the gas-phase dissociation ReI → Re + I by B2GP-PLYP-D3(BJ)//ωB97X-D3(BJ) (remark: not checked against measurements; includes a large, rough spin-orbit shift; a ground state's spin is unsure) -> bond dissociation energy at 0 K 1.96 eV
amorphous phase of In-Ga-Zn-O with 5:1:3 cation stoichiometry, O vacancy (charge +1; the missing O was bonded to 2 In and 2 Zn; nearest metals Zn at 2.0 Å, Zn at 2.0 Å, In at 2.5 Å, In at 2.7 Å and Zn at 2.8 Å) by HSE06 on r²SCAN geometries (remark: not checked against measurements; a learned potential made the glass; it may ionize in a larger cell; this form is never the stable one in HSE06) -> standard deviation of the whole ESR pattern from In, Ga and H hyperfine splittings 22.6 mT, standard deviation of the whole ESR pattern from In, Ga and H hyperfine splittings (without the nucleus that adds most) 19.1 mT, participation ratio of the spin (as a share of a cell of about 170 atoms) 0.059
polar orthorhombic (Pca21) ZrO2, (001)-oriented film, -1% biaxial strain by r²SCAN+rVV10 (remark: not checked against measurements) -> mean static permittivity (at fixed strain) 24.1, static permittivity normal to the film (at fixed strain) 26.1, mean optical permittivity 5.07, static permittivity along the long axis a (at fixed strain) 20.7, static permittivity along b (at fixed strain) 25.5, static permittivity along the polar axis c (at fixed strain) 26.1
B-doped silica glass with B/Si = 4/15 (simulated as Si30B8O72), reaction B-O + HF → B-F + H-O of one molecule with one B-O bond, minimum over the sampled bonds of this type by PBE0-D3(BJ) on r²SCAN+rVV10 geometries (remark: barely checked against measurements; the glass is a bond-switching model; probably about 0.2 eV too low, to judge by coupled cluster on molecules) -> transition-state energy (relative to the free gas and the empty glass) 0.44 eV
hydrogen-free silicon oxycarbide glass with 9 atomic percent carbon (simulated as Si42C10O64), one N2 molecule, single-cell bottleneck in a ring containing 7 silicon and 7 oxygen atoms, center-to-nearest-atom distance 2.31 Å in the pristine glass, closest approach 2.52 Å between N and O by r²SCAN+rVV10 (remark: not checked against measurements; the glass is a bond-switching model; for the intact gas, which may also react with the glass) -> barrier to permeation (highest point of the easiest path through the glass, relative to the free gas) 0.79 eV, barrier to diffusion (highest point of the easiest path through the glass, relative to the lowest site) 1.09 eV, zero-point correction to the barrier to permeation 0.06 eV
monoclinic hafnium oxide (P21/c), silicon diffusing interstitially, path: the lowest for long-range travel within one plane, charge +4 by r2SCAN meta-GGA (remark: not checked against measurements) -> migration barrier 2.36 eV, migration volume (positive if pressure raises the barrier) -5.1 Å³, slope of the migration barrier with tensile biaxial strain in the (001) plane -86 meV/%, slope of the migration barrier with tensile strain under uniaxial stress along [100] 142 meV/%
gaseous RhMeCl2⁺, cation of: dichloro(methyl)rhodium by ωB97M-V//ωB97X-D3(BJ) (remark: a ground state's spin is unsure) -> ground-state spin multiplicity 2
bcc-Mo(110) + 1 H adatom/cell, cell cross-section parallel to the surface: 112 Å² by r²SCAN + Boltzmann transport (remark: this method missed its lab check) -> diffuseness 1 - p of electron scattering (share of drift momentum lost, 0 if specular) 0.179, added resistivity times thickness per surface of a thick film (averaged over current directions) 1.88 μΩ cm nm, added resistivity times thickness per surface of a thick film (current along [001]) 2.19 μΩ cm nm, added resistivity times thickness per surface of a thick film (current along [1-10]) 1.57 μΩ cm nm, diffuse-scattering cross-section per defect 8.1 Å², rise in resistivity times thickness over the clean surface's, scaled to one defect per nm² 0.86 μΩ cm nm